Calculated properties

| formula | symmetry | case | functional | remark | result |
|---|---|---|---|---|---|
| ZrTeHI | R3m | - | HSE06+D3 | - | softest optical mode frequency at q = 0 (negative if unstable) 94.34 cm-1 |
| NaLaVO4 | P4/nmm | -2.25% uniaxial strain along [001] | r²SCAN | not the ground state | softest optical mode frequency at q = 0 (negative if unstable) 68.07 cm-1 |
| Hf2TaSe4Te2 | No. 156 | [1-100] axis strained uniaxially by +1% | rVV10 | - | softest optical mode frequency at q = 0 (negative if unstable) 17.85 cm-1 |
| scandium orthotantalate | No. 36 | - | SevenNet-l3i5 (machine-learned potential) | - | softest optical mode frequency at q = 0 (negative if unstable) 28.31 cm-1 |
| TiPdIrAu intermetallic | No. 119 | in the unit cell of TiPdNiAu | PBEsol | - | softest optical mode frequency at q = 0 (negative if unstable) 131.7 cm-1; phonon-limited basal-plane resistivity at 300 K 18.09 μΩ-cm; c-axis ρe-ph at 300 K 10.26 μΩ-cm; electron-phonon coupling strength λ 0.284; electron mean free path (EMFP) at 300 K 9.670 nm |
| 1T-platinum disulphide | - | (10-10) plane strained biaxially by +1.5% | HSE06+D3 | - | softest optical mode frequency at q = 0 (negative if unstable) 322.4 cm-1 |
| NbWSSe3 | No. 156 | pressure: 8 GPa | rVV10 | - | softest optical mode frequency at q = 0 (negative if unstable) 35.53 cm-1 |
| BaGaH5 (barium gallium hydride) | No. 4 | - | r²SCAN | - | softest optical mode frequency at q = 0 (negative if unstable) 15.13 cm-1; one-third of the trace of the high-frequency dielectric tensor 3.710; direction-averaged n(0) 1.926 |
| TiNbRu2 | P4/mmm | +3.6% shear strain between [100] and [001] | PET-OMAD-S (machine-learned potential) | - | softest optical mode frequency at q = 0 (negative if unstable) 122.5 cm-1 |
| MgRh5 intermetallic | No. 189 | - | PET-OMat-S (machine-learned potential) | - | softest optical mode frequency at q = 0 (negative if unstable) 139.4 cm-1 |
| Li2InAlSeS3 | No. 1 | (001) plane strained biaxially by +0.8% | PET-MAD-S 1.6 (machine-learned potential) | - | softest optical mode frequency at q = 0 (negative if unstable) 92.56 cm-1 |
| TaRuAgCu intermetallic | No. 47 | - | MACE-MPA-0 (machine-learned potential) | - | softest optical mode frequency at q = 0 (negative if unstable) 77.89 cm-1 |
| Na3SeO4H | No. 215 | - | r2SCAN+D4 | - | softest optical mode frequency at q = 0 (negative if unstable) 129.5 cm-1; one-third of the trace of the high-frequency dielectric tensor 2.735; direction-averaged n(0) 1.654; optical anisotropy Δn (ne − no) 0.000 |
| AlB2-type niobium diboride | - | - | HSE06 | - | softest optical mode frequency at q = 0 (negative if unstable) 430.4 cm-1 |
| GaAl4N2As3 | No. 119 | in the unit cell of GaAl4N2P3 | PET-OMat-S (machine-learned potential) | - | softest optical mode frequency at q = 0 (negative if unstable) 67.30 cm-1 |
| Hg4Se3Te | No. 25 | - | PBEsol | - | softest optical mode frequency at q = 0 (negative if unstable) 17.19 cm-1 |
| Y4CuZn intermetallic | No. 123 | in the unit cell of Y4AgZn | MACE-MPA-0 (machine-learned potential) | - | softest optical mode frequency at q = 0 (negative if unstable) 53.74 cm-1 |
| NiSn intermetallic | No. 194 | in the unit cell of PtSn | SOGGA | - | softest optical mode frequency at q = 0 (negative if unstable) 89.88 cm-1 |
| PbGe2Si5 | No. 121 | - | r²SCAN | - | softest optical mode frequency at q = 0 (negative if unstable) 79.91 cm-1 |
| SbNO | Cc | +1% biaxial strain in the (001) plane, other dimensions held | BEEF-vdW | - | softest optical mode frequency at q = 0 (negative if unstable) 126.0 cm-1 |
| CdHgS2 (cadmium mercury sulfide) | No. 122 | (100) plane strained biaxially by +1% | Stillinger-Weber (force field) | - | softest optical mode frequency at q = 0 (negative if unstable) 88.36 cm-1 |
| hcp iridium | - | (11-20) plane strained biaxially by +1.2% | optB88-vdW | - | softest optical mode frequency at q = 0 (negative if unstable) 103.5 cm-1 |
| BaMgZnGa2 | I-4m2 | -1% uniaxial strain along [110] | MACE-MPA-0 (machine-learned potential) | - | softest optical mode frequency at q = 0 (negative if unstable) 70.75 cm-1 |
| RbGaIn2Cl6 (rubidium gallium indium chloride) | No. 146 | - | HSE06 | - | softest optical mode frequency at q = 0 (negative if unstable) 20.30 cm-1 |